Simulation summary

CaZn2Si2 (space group I4/mmm, tetragonal), (101)-oriented surface, Ca-terminated, with Zn beneath and, on the other side, Zn-terminated, with Si beneath
functional: r²SCAN
avg. surface energy γ_s: 0.98 J/m2
average of the principal surface stresses (mean of both faces, tension positive): 1.4 N/m

CoIrZn6 (space group Pmm2), (001) surface, ending in 2 Zn over CoZn and, on the other side, ending in 2 Zn over Ir
functional: r²SCAN
avg. surface energy γ_s: 1.09 J/m2
average of the principal surface stresses (mean of both faces, tension positive): 1.7 N/m

Nb5Ga (space group Cmmm, orthorhombic), (010)-oriented surface, NbGa-terminated, with Nb beneath and, on the other side, Nb-terminated, with Nb and Nb beneath
functional: r²SCAN
avg. surface energy γ_s: 1.96 J/m2
average of the principal surface stresses (mean of both faces, tension positive): 2.8 N/m

Sr4Ca3Mg (space group P4/mmm, tetragonal), (101)-oriented surface, Sr-terminated, with Sr beneath and, on the other side, Ca-terminated, with Ca beneath
functional: r²SCAN
avg. surface energy γ_s: 0.52 J/m2
average of the principal surface stresses (mean of both faces, tension positive): 0.2 N/m

Zr5Ga3 (space group P63/mcm, hexagonal), (10-11)-oriented surface, Ga-terminated, with Zr beneath and, on the other side, terminated by 2 Zr, with Ga beneath
functional: r²SCAN
avg. surface energy γ_s: 1.88 J/m2
average of the principal surface stresses (mean of both faces, tension positive): 1.2 N/m

HoNiB4 (space group I4/mmm, tetragonal), (101)-oriented surface, terminated by 2 B, with 2 Ni beneath and, on the other side, NiB2-terminated, with Ho beneath
functional: r²SCAN
avg. surface energy γ_s: 2.66 J/m2
average of the principal surface stresses (mean of both faces, tension positive): 2.2 N/m

YMgPd (space group P-62m, hexagonal), (11-20)-oriented surface, Mg-terminated, with 2 Y beneath and, on the other side, terminated by 2 Mg, with 3 Pd beneath
functional: r²SCAN
avg. surface energy γ_s: 1.08 J/m2
average of the principal surface stresses (mean of both faces, tension positive): 1.1 N/m

CaPd2Al3 (space group P6/mmm, hexagonal), (11-20)-oriented surface, terminated by a half layer of Al, with Al beneath and, on the other side, terminated by a half layer of Al, with Ca3Pd2Al beneath
functional: r²SCAN
avg. surface energy γ_s: 1.37 J/m2
average of the principal surface stresses (mean of both faces, tension positive): 1.2 N/m

Y3MgAgAu2Ga2 (space group Amm2), (102) surface, ending in MgAg over Y and, on the other side, ending in 2 Au over 2 Y
functional: r²SCAN
avg. surface energy γ_s: 1.13 J/m2
average of the principal surface stresses (mean of both faces, tension positive): 1.1 N/m

HfFeGe (space group P-62m, hexagonal), (0001)-oriented surface, Hf3Ge-terminated, with Fe3Ge2 beneath and, on the other side, Fe3Ge2-terminated, with Hf3Ge beneath
functional: r²SCAN
avg. surface energy γ_s: 2.18 J/m2
average of the principal surface stresses (mean of both faces, tension positive): 1.4 N/m

Y5Al2Sb (space group I4/mcm, tetragonal), (101)-oriented surface, Y-terminated, with Y and Al beneath and, on the other side, Y-terminated, with Al beneath
functional: r²SCAN
avg. surface energy γ_s: 1.19 J/m2
average of the principal surface stresses (mean of both faces, tension positive): 0.7 N/m

Ba3LaB24 (space group P4/mmm), (100) surface, ending in Ba3La over 4 B and, on the other side, ending in 4 B over 16 B
functional: r²SCAN
avg. surface energy γ_s: 2.31 J/m2
average of the principal surface stresses (mean of both faces, tension positive): -0.9 N/m

Sc4BBi2 (space group I4/mmm, tetragonal), (101)-oriented surface, Bi-terminated, with Sc beneath and, on the other side, Sc-terminated, with ScB beneath
functional: r²SCAN
avg. surface energy γ_s: 1.17 J/m2
average of the principal surface stresses (mean of both faces, tension positive): 1.2 N/m

Ti8CN7 (space group Fm-3m, cubic), (311)-oriented surface, terminated by N (out of CN3), with a half layer of Ti, 3 N (out of 4 N) and 4 Ti beneath and, on the other side, terminated by N (out of 4 N), with a half layer of Ti, CN2 (out of CN3) and 4 Ti beneath
functional: r²SCAN
avg. surface energy γ_s: 2.50 J/m2
average of the principal surface stresses (mean of both faces, tension positive): 1.6 N/m

La4GeSe3 (space group I4/mmm), (101) surface, ending in LaSe over LaSe and LaGe and, on the other side, ending in LaSe over LaGe
functional: r2SCAN+rVV10
avg. surface energy γ_s: 1.01 J/m2
average of the principal surface stresses (mean of both faces, tension positive): 0.7 N/m

Mg4Pt3Au (space group P4/mmm, tetragonal), (101)-oriented surface, Pt-terminated, with Mg and Au beneath and, on the other side, Mg-terminated, with Pt and Mg beneath
functional: r²SCAN
avg. surface energy γ_s: 1.61 J/m2
average of the principal surface stresses (mean of both faces, tension positive): 1.3 N/m

MgNiIr (space group Imma, orthorhombic), (101)-oriented surface, Ni-terminated, with Mg beneath and, on the other side, Mg-terminated, with NiIr2 beneath
functional: r²SCAN
avg. surface energy γ_s: 1.80 J/m2
average of the principal surface stresses (mean of both faces, tension positive): 1.9 N/m

CrRhAs (space group P-62m, hexagonal), (10-10)-oriented surface, Cr-terminated, with As beneath
functional: r²SCAN
avg. surface energy γ_s: 1.53 J/m2
average of the principal surface stresses (mean of both faces, tension positive): 1.6 N/m

GdAu2Si2 (space group I4/mmm), (101) surface, ending in Au over Si and, on the other side, ending in Gd over Au
functional: r²SCAN
avg. surface energy γ_s: 1.19 J/m2
average of the principal surface stresses (mean of both faces, tension positive): 1.2 N/m

MoNiP8 (space group P-31c, trigonal), (0001)-oriented surface, Ni-terminated, with P beneath and, on the other side, P-terminated, with 3 P beneath
functional: r²SCAN
avg. surface energy γ_s: 1.05 J/m2
average of the principal surface stresses (mean of both faces, tension positive): 2.1 N/m

NbFe4Ru (space group F-43m, cubic), (111)-oriented surface, terminated by 3 Fe, with Ru beneath and, on the other side, Nb-terminated, with Fe beneath
functional: r²SCAN
avg. surface energy γ_s: 2.71 J/m2
average of the principal surface stresses (mean of both faces, tension positive): 2.7 N/m

C2H10AlB5N2O10 (space group Pc, monoclinic), (100)-oriented surface, H-terminated, with OH2 beneath and, on the other side, O-terminated, with BO beneath
functional: r2SCAN+rVV10
avg. surface energy γ_s: 0.69 J/m2
occupied surface-state level above the bulk VBM: 0.23 eV
average of the principal surface stresses (mean of both faces, tension positive): 0.0 N/m

La3SnO3 (space group C2/m, monoclinic), (001)-oriented surface, O-terminated, with La beneath and, on the other side, Sn-terminated, with La beneath
functional: r²SCAN
avg. surface energy γ_s: 0.90 J/m2
average of the principal surface stresses (mean of both faces, tension positive): 0.7 N/m

NbBe12 (space group I4/mmm, tetragonal), (110)-oriented surface, terminated by 2 Be, with 2 Be and 2 Be beneath and, on the other side, terminated by 2 Be, with 2 Be and NbBe2 beneath
functional: r²SCAN
avg. surface energy γ_s: 2.56 J/m2
average of the principal surface stresses (mean of both faces, tension positive): 2.4 N/m

Cu2Al2TeS3 (space group C2, monoclinic), (20-1)-oriented surface, Cu-terminated, with S beneath and, on the other side, S-terminated, with Al beneath
functional: r²SCAN
avg. surface energy γ_s: 0.48 J/m2
average of the principal surface stresses (mean of both faces, tension positive): -0.3 N/m

ZnMo2O4 (space group Fd-3m, cubic), (100)-oriented surface, Zn-terminated, with Mo2O4 beneath and, on the other side, Mo2O4-terminated, with Zn beneath
functional: r2SCAN+U
avg. surface energy γ_s: 1.69 J/m2
occupied surface-state level above the bulk VBM: 0.71 eV
offset of the empty surface band minimum below the bulk CBM: 0.94 eV
average of the principal surface stresses (mean of both faces, tension positive): 0.1 N/m

V4CP2 (space group P-62m, hexagonal), (0001)-oriented surface, V6P5-terminated, with V6C3P beneath and, on the other side, V6C3P-terminated, with V6P5 beneath
functional: r²SCAN
avg. surface energy γ_s: 2.58 J/m2
average of the principal surface stresses (mean of both faces, tension positive): 0.1 N/m

Ti2MnCoRh2Ga2 (space group P-4m2, tetragonal), (101)-oriented surface, terminated by a half layer of MnCo, with 2 Ti beneath and, on the other side, terminated by a half layer of MnCo, with 2 Ga beneath
functional: r²SCAN
avg. surface energy γ_s: 2.10 J/m2
average of the principal surface stresses (mean of both faces, tension positive): 1.6 N/m

CaLaCuAl7 (space group P4mm), (001) surface, ending in Cu over 2 Al and, on the other side, ending in Ca over Al
functional: r²SCAN
avg. surface energy γ_s: 1.24 J/m2
average of the principal surface stresses (mean of both faces, tension positive): -0.5 N/m

V4ZnGeC2 (space group P-6m2), (0001) surface, ending in Zn over V and, on the other side, ending in V over C
functional: r²SCAN
avg. surface energy γ_s: 1.85 J/m2
average of the principal surface stresses (mean of both faces, tension positive): 0.9 N/m

ScZrAu2Ga2 (space group P-6m2, hexagonal), (10-11)-oriented surface, Au-terminated, with Ga beneath and, on the other side, Zr-terminated, with Ga beneath
functional: r²SCAN
avg. surface energy γ_s: 1.63 J/m2
average of the principal surface stresses (mean of both faces, tension positive): 0.1 N/m

HfTi3N4 (space group Pm-3m, cubic), (210)-oriented surface, Ti2N2-terminated, with HfTiN2 beneath and, on the other side, HfTiN2-terminated, with Ti2N2 beneath
functional: r²SCAN
avg. surface energy γ_s: 2.23 J/m2
average of the principal surface stresses (mean of both faces, tension positive): 1.8 N/m